Computed values

According to HSE, SiBr2Cl [C2/m] has a calculated minimum vertical gap between the valence and conduction bands of 5.40 eV.